Simulation summary

Calculations on La6Sn3O2(101) (I4/mmm, No. 139) (d_slab = 14.3 Å) with DFT (r2SCAN) yield an E_surf of 0.82 J/m².
With hybrid DFT (HSE06), we obtain for a neutral Li vacancy (site 1 of 2) in Cs2Li3GaO4 (Ibam) (40-atom cell, from the pure elements) (remark: doubtful: it includes the strain energy of another functional's geometry) a defect formation energy of 4.83 eV.
Calculations on Sc5SeS4 (R-3m) with HSEsol yield a D(E) averaged from about 0.4 eV below to about 0.4 eV above E_F of 0.449 states/eV per atom.
Calculations on ErAu4(101) (I4/m, No. 87) (d_slab = 3.5 Å) with DFT (LDA) (remark: doubtful: it includes the strain energy of another functional's geometry) yield an E_surf of 1.42 J/m².
With PET-MAD-S 1.6 (machine-learned potential), we obtain for Hf5NbRu6 (Immm, No. 71) a heat of formation of -0.78 eV atom⁻¹.
Calculations on a neutral S interstitial in Hf2Zr2VS10 (C2/m) (30-atom cell, from the pure elements) with rVV10 yield a defect formation energy of 1.04 eV.
With DFT (LDA), we obtain for HfZrPdS6 (P1, No. 1) (remark: doubtful: it includes the strain energy of another functional's geometry) a heat of formation of -1.19 eV atom⁻¹.
With r2SCAN-L, we obtain for the neutral point defect Vac_Cu (next to 4 In and 8 Ni) in Ni5Cu3In4 (P2/m, No. 10) (supercell of 24 atoms) a D(E) averaged from about 0.4 eV below to about 0.4 eV above E_F of 0.532 states/eV per atom.
Calculations on AuGa(11-20) (P63/mmc, No. 194) (d_slab = 9.6 Å) with DFT (PBEsol) yield an E_vac − E_F of 4.49 eV.
With r2SCAN+D4, we obtain for LuB2C(010) (Pbam, No. 55) (d_slab = 13.5 Å) an E_surf of 3.23 J/m².
Calculations on Ca2IrZn6 (P-3m1, No. 164) with OFR2 (remark: doubtful) yield a D(E) averaged from about 0.2 eV below to about 0.2 eV above E_F of 0.334 states/eV per atom.
With DFT (PBEsol), we obtain for Mg2Cd2HgSeTe4 (Cm, No. 8) a bulk modulus B of 40 GPa.
Calculations on BaCaAsF(100) (P4/nmm, No. 129) (d_slab = 9.4 Å) with hybrid DFT (HSE06) yield a CBM depth below vacuum of 1.78 eV.
Calculations on As substituting for Si in Ag2ZnSiO4 (Pc) (1 in 4) with DFT (r2SCAN) yield a unit cell dimension a of 5.497 Å, a cell parameter along the b axis of 5.505 Å, a lattice parameter c of 8.862 Å, a ⟨d_NN⟩ (dopant site, 4-fold coordination) of 1.705 Å and an atomic volume change ΔΩ/Ω_0 of 2.580 %.
Calculations on the neutral point defect Vac_S (site 3 of 5) in W2MoS5Te (P3m1, No. 156) (36-atom supercell, referenced to the pure elements) with HSE06+D3(BJ) (remark: doubtful: it includes the strain energy of another functional's geometry) yield a defect formation energy of 4.28 eV.
With SG4, we obtain for ScZr5Ru4 (P4/mmm, No. 123) a D(E) averaged from about 0.2 eV below to about 0.2 eV above E_F of 0.857 states/eV per atom.
With HISS, we obtain for the (110) surface of Sr4Mg3Ag (P4/mmm) (11.4 Å film) (remark: doubtful: it includes the strain energy of another functional's geometry) an E_surf of 0.49 J/m².
Calculations on the (110) surface of CrB-type YGe (Cmcm) (15.8 Å film) with DFT (PBEsol) yield an E_surf of 1.69 J/m².
Calculations on the neutral point defect Vac_Ti (site 2 of 2) in Ti3Sb (I4/mmm, No. 139) (supercell of 36 atoms) with DFT (r2SCAN) yield a D(E) averaged from about 0.4 eV below to about 0.4 eV above E_F of 1.016 states/eV per atom, a spin polarisation near the Fermi level of 5.96 %, a total spin magnetic moment of the cell of 7.708 Bohr magnetons and a largest on-site spin moment of 0.847 Bohr magnetons.
With hybrid DFT (HSE06), we obtain for Pb2CdSn3S6 (P-1, No. 2) a calculated widest DOS gap near the Fermi level E_F of 0.890 eV and a calculated highest occupied to lowest unoccupied eigenvalue gap of 0.890 eV.
Calculations on Mo2CoNiSi2(11-20) (R3m, No. 160) (d_slab = 3.9 Å) with DFT (PBEsol) yield an E_surf of 2.16 J/m².
With DFT (r2SCAN), we obtain for Lu substituting for Sr in SrCaTe4 (P4/nbm) (12.5% Lu) a unit cell dimension a of 6.963 Å, a lattice parameter c of 8.182 Å, a ⟨d_NN⟩ (dopant site, 8-fold coordination) of 3.197 Å and an atomic volume change ΔΩ/Ω_0 of -1.131 %.
Calculations on Ni substituting for Ag in Hf2AgCu (P4mm) (1 in 8) with DFT (PBEsol) yield a D(E) averaged from about 0.4 eV below to about 0.4 eV above E_F of 0.525 states/eV per atom.
Calculations on Na6AsPS8 (Pm, No. 6) with r2SCANh yield a reflectance (589 nm) of 10.12 %, a refractive index at 589 nm of 1.933, an optical constant k at λ = 589 nm of 0.000, a refractive index at 193 nm of 2.173 and an optical constant k at λ = 193 nm of 0.931.